Calculated properties

r2SCAN ΔSCF on r2SCAN+rVV10 geometries gives an O atom (bonded to H and O, and to Hf of the surface) of intact adsorbed H2O2 on aminated monoclinic HfO2(001), with 3.8 bridging NH2 and 3.8 bridging OH per nm² (coverage 0.95 per nm²) (remark: not checked against measurements; the surface is metastable, as it has a lower form; less sure, as electrons probably drifted into a level that the hole pulls down) an O 1s core-electron binding energy shift (ΔCEBE) from the O with bonded neighbours H and O in H<sub>2</sub>O<sub>2</sub> vapour of -2.18 eV and a final-state (core-hole screening) contribution to ΔE<sub>B</sub>(O 1s), ref. O bonded to H and O in gaseous H<sub>2</sub>O<sub>2</sub> of -2.66 eV.
HSE06 predicts that Ga on As's site next to N on As's site in zinc-blende GaAs [F-43m] (charge -1, spin 1/2, about C1 symmetry, nucleus: Ga with 3 As at 2.44 to 2.48 Å and 1 Ga at 2.50 Å, 2.5 Å from the atom with the most spin) (remark: the isotropic part lacks core polarization) has a ⁶⁹Ga principal hyperfine coupling constant (smallest in magnitude) of 416 MHz, a ⁶⁹Ga A-tensor eigenvalue of intermediate magnitude of 419 MHz and a ⁶⁹Ga principal hyperfine coupling constant (largest in magnitude) of 591 MHz.
r2SCAN predicts that a complex of a substitutional B impurity at the C site and a substitutional vanadium impurity at the Si site in 4H-carborundum [#186] (in its lowest form at each charge) (remark: not checked against measurements) has an ε(0/-) − E<sub>v</sub> of 1.90 eV, a pressure dependence of the (0/-1) level above E<sub>V</sub>, d(E<sub>T</sub> − E<sub>V</sub>)/dP of 13 meV/GPa and a pressure coefficient of the energy separation from the (0/-1) level up to the CBM of -11 meV/GPa.
HISS predicts that V_O + F near the Al<sub>2</sub>O<sub>3</sub>/Ge(001) interface (0.4 Å into the amorphous Al2O3 from interface 1, the upper (001) face of Ge against Al2O3) (remark: one site in one model; includes a wider rearrangement of the stack; the carrier is trapped on other atoms nearby; its rebonding leaves an atom further out short of a bond; its depth differs with its charge; not checked against measurements) has an energy gain on capture of a free F atom (positive if bound) without change of the charge state -1 of 5.10 eV.
r2SCAN + Kubo-Greenwood on PBEsol geometries gives randomly distributed Nb_Rh substitutional defects in elemental rhodium (Rh) [#225] (12.0 per 100 lattice sites, atoms at rest, averaged over directions) a residual electrical resistivity of 33.4 μΩ cm and a ratio of residual resistivity ρ<sub>0</sub> to defect content of 2.8 μΩ cm per % of sites.
PBEsol ΔSCF on r2SCAN+rVV10 geometries predicts that a C atom (in C5H9N2, which has no bond to the surface; bonded to 3 H and N; C-N 1.46 Å) of reacted 1,3-dimethylimidazol-2-ylidene (turned into C5H9N2 (with H from the slab, with no bond to the surface)) on TMS-silylated amorphous SiO<sub>2</sub> with 2.1 O-SiMe3 and 2.1 OH per nm² (coverage 0.69 per nm²) (remark: not checked against measurements; one small patch, and a learned potential made the glass; the surface is metastable, as it has a lower form; other products may be lower) has a core-level C 1s binding-energy shift (relative to C bonded to 3 H and N in gaseous IMe) of -0.10 eV.
ωB97M-V/SMD//B3LYP-D4 predicts that the aqueous Si-N bond scission in Si(SiH<sub>3</sub>)<sub>3</sub>-NHSiH<sub>3</sub>, a silicon-rich nitride cluster, by the HF<sub>2</sub>⁻ anion (3 further explicit waters, etchant at 1 mol/L, associative path) (remark: this method missed its lab check; the change with temperature is unreliable; ωB97M-V's Si-N barriers are far below those from measured etch rates) has a ΔG‡(80 °C, largest rise from reactants or any earlier minimum) of 54.5 kJ/mol and a decadic logarithm of the Eyring–Polanyi rate per bond in s⁻¹ at 80 °C with etchant at 1 mol dm⁻³ of 4.8.
HSE06 gives a Si dangling bond (backed by two Si and one Ge, a centre of the Pb family) with added F near the interface of SiO2 on Si0.5Ge0.5(001) strained to Si (0.9 Å into the Si0.5Ge0.5 from interface 1) (remark: one site in one model; one charge is only metastable; a lower structure may be missing; the passivant doesn't stay bonded at the defect; the defect moves or rebonds away from this site; its rebonding leaves an atom further out short of a bond; this method missed its lab check) an E<sub>t</sub> − E<sub>v</sub> (0/-1), Si<sub>0.5</sub>Ge<sub>0.5</sub> of 2.30 eV.
DD-PBE0 on HSE06 geometries predicts that Ge on Ga's site next to Mn on Ga's site in wurtzite GaN [P63mc] (charge +1, spin 2, about C1 symmetry, nucleus: Ge with 4 N at 1.85 to 1.89 Å, part of the defect, 3.24 Å from the atom with the most spin) (remark: the isotropic part lacks core polarization) has an isotropic ⁷³Ge hyperfine constant of -2.02 MHz and a b(⁷³Ge) (hyperfine tensor with A∥ = a + 2b) of -0.11 MHz.
r2SCAN predicts that Rh on Mg's site in MgAl2O4 spinel [Fd-3m] (remark: the spin is unsure) has an unpaired electron count at charge +3 of 0.0, an unpaired electron count at charge +2 of 1, an unpaired electron count at charge +1 of 2, an unpaired electron count at charge 0 of 3, an unpaired electron count at charge -1 of 2 and an unpaired electron count at charge -3 of 0.0.
r2SCAN predicts that an O atom (bonded to 3 In and 1 Ga; 2.78 Å from the defect) at interstitial H (charge -1; as H on metal; nearest metals In at 2.0 Å, In at 2.0 Å, Ga at 3.0 Å, Ga at 3.2 Å and In at 3.5 Å) in amorphous oxide of In and Ga in the atomic ratio 2:1 (remark: not checked against measurements; a learned potential made the glass; usually not the lowest form at this charge; includes a lasting rearrangement of the glass; without the cell's charged background, about 0.2 eV higher per unit of positive charge; with the core hole its sign may differ) has an O 1s BE shift (initial state only) vs. mean O BE of the defect-free film of -0.26 eV and a defect-induced initial-state shift in the O 1s binding energy of the same atom of -0.08 eV.
r2SCAN+rVV10 gives monoclinic (P21/c) HfO2 with Al on 12.5% of the cation sites and W on 6.25% of the cation sites (stress-free, one quasi-random Hf26Al4W2O64 cell) a mean net Bader charge of Al of 2.60 e, a mean net Bader charge of Hf of 2.72 e, a mean net Bader charge of W of 3.12 e and a mean net Bader charge of O of -1.36 e.
r2SCAN molecular dynamics gives one impact of a neutral 25 eV Ar atom on bare Ru(0001) (incident along the normal, on a line that passes 1.49 Å from Ru at the top and 1.54 Å from Ru at the top, slab at 0 K, depths below the host's highest atom, negative above it) (remark: one trajectory, not a mean) a projectile depth after 1.2 fs of -3.82 Å, a projectile depth after 7.1 fs of -3.17 Å, a projectile depth after 13 fs of -2.52 Å, a projectile depth after 19 fs of -1.87 Å, a projectile depth after 25.4 fs of -1.23 Å and a projectile depth after 31.9 fs of -0.74 Å.
harmonic transition-state theory on optB88-vdW//rev-vdW-DF2 predicts that the SiH<sub>2</sub>Cl<sub>2</sub>* → SiHCl<sub>2</sub>* + H* step on Si-terminated Mo<sub>3</sub>Si(110) at a CO precoverage of 3.0 nm⁻² (1.35 nm² cell) (remark: the same calculation in rev-vdW-DF2 missed its lab check on clean surfaces' barriers) has a log10 of the reactive uptake coefficient at 300 °C, excluding site blocking by the layer of 0.0.
r2SCAN gives a substitutional Y impurity at the Ta site (Y<sub>Ta</sub>) in ditantalum carbide (Ta<sub>2</sub>C) [#164] (rich limits set by the pure elements or spontaneous vacancies, ignoring other compounds) (remark: not checked against measurements) a solution energy of Y under Ta-rich conditions, relative to bulk Y of 2.00 eV and a solution energy of Y under C-rich conditions, relative to bulk Y of 0.90 eV.
LDA predicts that Co solute at the Σ9 (221)[1-10] STGB in fcc Ir (substituting for Ir, 1.13 solute atoms per nm²) has a magnetic moment of the Co solute of 1.31 μB.
BEEF-vdW on rev-vdW-DF2 geometries predicts that an ordered monolayer of the alkene C13H24 (Si-H* + R-CH=CH2 → Si-CH2CH2R*, R = undec-10-enyl) on Si(111) with a full monolayer of atomic H in atop positions (3.13 molecules per nm², 2 per cell) (remark: this kind of calculation missed its lab check; such changes were mostly too negative) has a coating-induced vacuum level shift without band bending of -0.49 eV.
HSE06 predicts that C_O near the a-HfO<sub>2</sub>/a-InGaZnO<sub>4</sub> interface (6.7 Å into the amorphous InGaZnO4 from interface 1) (remark: one site in one model; one charge is only metastable; includes a wider rearrangement of the stack; an unsure charge correction; this method missed its lab check) has a trap energy E<sub>T</sub> − E<sub>V</sub> for the +6/+4 transition, with respect to the a-InGaZnO<sub>4</sub> valence band of 3.72 eV.
LAK on r2SCAN geometries predicts that an O atom (neighbours Zn at 1.88 Å (which has 3 O), Zn at 1.99 Å (4 O), In at 2.22 Å (5 O), In at 2.39 Å (6 O); 2.98 Å from the defect) at an O vacancy (charge +2; the missing O was bonded to 1 Ga and 2 Zn; nearest metals Zn at 2.1 Å, Zn at 2.3 Å, Ga at 2.9 Å, Zn at 3.1 Å and Zn at 3.2 Å) in amorphous indium gallium zinc oxide with an atomic ratio of In:Ga:Zn = 1:1:4 (remark: such values missed their lab check; a learned potential made the glass) has a ¹⁷O quadrupolar coupling constant C_Q of 1.64 MHz and an electric-field-gradient (EFG) asymmetry η of 0.62.
r2SCAN on HSE06 geometries gives the Zr-H pair (Zr<sub>Al</sub>–H<sub>i</sub>) in alpha-aluminum(III) oxide [#167] (charge +1, spin 1/2, about C1 symmetry, nucleus: O with 4 Al at 1.88 to 2.00 Å and 1 H at 2.12 Å, 2.12 Å from the atom with the most spin) (remark: this charge is never the stable one) a ¹⁷O C<sub>Q</sub> of 2.13 MHz and a spin density integrated over the atom's Voronoi cell of 0.034 electrons.
RPBE ΔSCF on r2SCAN+rVV10 geometries gives a surface Ta atom (bonded to 5 N, and to C of the adsorbate; 0.4 Å below the adsorbate-free surface's top heavy atom; one of 2 alike) beside reacted CF3 (split into CF2 (on Ta) and F (on Ta)) on structurally distorted (100)-oriented cubic TaN with a bare surface (coverage 0.65 per nm²) (remark: its lab check passed, but had no case like this; the thin slab distorts; the surface is metastable, as it has a lower form; the slab is probably too thin, so it may be 0.4 eV off; its calibration, in a metal, may not carry over; other products may be lower) an E<sub>B</sub>(Ta 4f7/2) (E<sub>F</sub> = 0, calibrated to one experimental line) of 23.38 eV.
LAK on r2SCAN geometries gives a Zn atom (bonded to 4 O; 2.41 Å from the defect) at an O vacancy (charge +2; the missing O was bonded to 1 In and 3 Zn; nearest metals Zn at 2.2 Å, Zn at 2.4 Å, Zn at 2.4 Å, In at 2.6 Å and Zn at 3.1 Å) in amorphous oxide of In and Zn in the atomic ratio 1:3 (remark: such values missed their lab check; a learned potential made the glass) a ⁶⁷Zn quadrupole coupling constant (C_Q) of 47.1 MHz.
r2SCAN+rVV10 gives the band of the bend of OH bonded to two Zr (the highest in wavenumber of 4 such; 3 modes per cell) at the reacting site before the step O-H* + SiMe3(NMe2) → O-SiMe3* + HNMe2 on OH-terminated monoclinic ZrO<sub>2</sub>(001) (7.5 bridging OH nm⁻²) (1.1 nm² cell) (remark: such values missed their lab check in r2SCAN+rVV10) an intensity-weighted mean harmonic frequency of 1033 1/cm and a harmonic frequency with H replaced by D of 749 1/cm.
r2SCAN-D4//ωB97X-D3(BJ) predicts that the gas-phase reaction MoCp2 + Si(OOH)(OSiH3)3 → MoH(OOSi(OSiH3)3)Cp2 (second reactant: a molecular model of a hydroperoxide; surface modeled: silica) (remark: not checked against measurements) has a 298 K reaction enthalpy of -175.9 kJ/mol.
PBEsol predicts that fcc Cu symmetric tilt Σ5 (310)/[001] GB with Cr solute (one solute atom per 0.81 nm²) (remark: the same calculation in r2SCAN missed its lab check) has a segregation energy at the most stable site, relative to a substitutional site in bulk Cu (negative = favorable segregation) of -0.49 eV.
HISS predicts that the F_O defect in a-In-Ga-O (In/Ga = 1/1) (at an O site originally bonded to Ga at 1.84 Å, Ga at 1.84 Å, In at 2.18 Å) (remark: a learned potential made the glass; not checked against measurements; one site in one model; includes a lasting rearrangement of the glass) has a Fermi level, counted upwards from the conduction band minimum, at which the ion takes two electrons and parts into a neutral O vacancy and a distant ion (charge +1) of 0.42 eV.
RPBE//rev-vdW-DF2 gives the reaction Hf(CH3O)(MeCp)2(CH3)* + H* → Hf(CH3O)(MeCp)(CH3)* + MeCpH* on Si-terminated HfSi(210) (axes b < c < a) (MeCpH: 1-methylcyclopentadiene) (remark: the path may rise further; only an estimate, as no saddle converged) an activation energy E<sub>a</sub> (reference: reactants adsorbed separately) of 1.59 eV.
r2SCAN+rVV10 predicts that the removal of one surface atom as ZrCl(g) on initially bare ZrN(100), after adsorbing 9.5 Cl per nm² (0.84 nm² cell) (remark: not checked against measurements; an upper bound) has a removal energy of the most easily removed site found, with surface species providing any ligands of 7.74 eV.
r2SCAN+rVV10//rev-vdW-DF2 predicts that the reaction SiCl* → Cl* + Si* on Ni-terminated δ-Ni2Si(100) (axes b < a < c) precovered with 3.8 SiCl per nm² (1.05 nm² cell) (remark: not checked against measurements) has a reaction energy E<sub>rxn</sub>, non-interacting separate adsorbates of 0.22 eV.
LAK on r2SCAN geometries gives InAs (F-43m) with Sb on 6.25% of the As sites (1.1×10²¹ cm⁻³) (periodic array of neutral dopants, at the undoped r2SCAN+rVV10 lattice, no spin-orbit coupling) (remark: not checked against measurements) a ratio of free-carrier concentration in the host bands to dopant concentration of 0.00.
G0W0@ωB97X-D3(BJ)//ωB97X-D3(BJ) predicts that gaseous W(NtBu) (name: (tert-butylimido)tungsten) (remark: not checked against measurements) has an ionisation energy of occupied level 13, counted from the highest, degenerate levels grouped of 23.1 eV and an ionisation energy of occupied level 14, counted from the highest, degenerate levels grouped of 27.0 eV.
rev-vdW-DF2//r2SCAN+rVV10 gives the reaction SiH2Cl2 → SiH2Cl* + Cl* (dissociative adsorption) on bare Al(111) surface (1.10 nm² cell) (remark: r2SCAN+rVV10 missed its lab check on barriers; a higher saddle may lie on the way; a lower path may exist) an E<sub>a</sub> from the adsorbed state of 1.16 eV, an apparent activation energy (TS relative to the separated reactants) of 0.32 eV, an activation energy of the reverse reaction of 1.04 eV and an E<sub>a</sub>,overall (largest energy increase from any state to a later one) of 1.16 eV.